Simulation summary

- scission by HF(aq) with H3PO4(aq) of the Si–N bond in the Si(NH2)2F-NHSiH3 cluster model of SiN_x, with 3 extra water molecules treated explicitly, 1 mol L⁻¹ preassembled etchant, via an associative pathway: LC-ωPBE-D3(BJ)/SMD//B3LYP-D4 (remark: this method missed its lab check) free energy of the pre-reaction complex with respect to the isolated reactants at 25 °C -2.2 kJ mol⁻¹, Gibbs energy of activation Δ‡G for TS1 measured from the isolated reactants (formation of the Si-F bond, 25 °C) 13.2 kJ mol⁻¹, Gibbs energy change from the separated reactants to the first intermediate (adduct) at 25 °C -58.4 kJ mol⁻¹, Gibbs free energy of the second intermediate (adduct) relative to the separated reactants at 25 °C -73.8 kJ mol⁻¹, ΔG(TS3, Si–O formation) vs. separated reactants at 25 °C -48.6 kJ mol⁻¹, Gibbs energy ΔG at 25 °C of the third intermediate (an adduct) referenced to infinitely separated reactants -89.9 kJ mol⁻¹
- polar orthorhombic (Pca21) Hf0.5Zr0.5O2 with Ti on 6.25% of the cation sites, ε = +1% (biaxial), (001) film, Hf15Zr15Ti2O64 SQS supercell, uniform P reversal along the tetragonal-mediated path: r²SCAN (remark: not checked against measurements; the tetragonal structure is distorted) energy difference between the reversed and initial states at fixed dopant positions 3.0 meV per formula unit, half the switched polarization along c 45.1 μC/cm2
- aqueous cleavage of the Al-N bond of [Al(OH)3-NH2]⁻ (a cluster model of AlN in an alkali) by F⁻, 3 added explicit waters, c(etchant) = 1 mol/L, via initial addition of the new group to the metal: DLPNO-CCSD(T)/CBS//B3LYP-D4 plus ωB97M-V/SMD solvation (remark: this method missed its lab check; continuum solvation is poor at so high a charge; the metal has fewer neighbors than in many solids, so may react far more easily than its film; the metal may hold too few waters; ωB97M-V's barriers on metals are below measured ones) ΔG‡ at 25 °C (maximum rise in G from the reactants or any prior minimum) 44.8 kJ mol⁻¹, log10 of the Eyring rate constant per bond (s⁻¹) at 25 °C and 1 M etchant 4.9
- Ni vacancy on Si-terminated fluorite NiSi2(311), without reconstruction, thermodynamically most stable termination: RPBE (remark: the same calculation in r2SCAN missed its lab check on pure metals' adatoms; its lowest form is Si vacancy plus Si on Ni's site; a lower path may exist; a lower form of the defect may exist; may depend on the cell's size; this ideal face wouldn't be stable in equilibrium) migration energy barrier in the [0-11] direction 1.54 eV, TS energy along [0-11] relative to the unreconstructed defect 1.01 eV
- CCC* → C2* + C* on Co/Si-terminated CoSi(100): harmonic transition-state theory on RPBE//rev-vdW-DF2 log10 of the forward rate constant in s⁻¹ at 200 °C 0.1, log10 of the forward rate constant in s⁻¹ at 300 °C 2.4, log10 of the forward rate constant in s⁻¹ at 400 °C 4.0
- Ba-doped Pbcn HfO2 (3.12 cat.% Ba) with compensating O vacancies on 1.56% of O sites, lattice-matched to the polar phase's (111) plane under +3% biaxial strain, own minimum-energy orientation, cation disorder from a single Hf31BaO63 SQS: HSE06 on r2SCAN+rVV10 geometries (remark: not checked against measurements) relative energy with respect to the ferroelectric Pca2_1 film -4.4 meV per formula unit
- PH3 on clean monoclinic HfO2(001), molecularly adsorbed at 0.95 per nm²: r2SCAN+rVV10 (remark: the surface is metastable, as it has a lower form) closest bonding distance of adsorbate P to surface Hf 2.83 Å, maximum change in P–H bond length upon adsorption -0.016 Å
- gas-phase reaction CH3C(O)OH + SiCl(OSiH3)3 → HCl + Si(OSiH3)3(OC(O)(CH3)), second reactant: a molecular model of a chloride; surface modeled: silica: ωB97X-D3(BJ) reaction entropy ΔS_r (298 K, 1 bar) -56.2 J/(mol K), ΔZPE of reaction -8.7 kJ mol⁻¹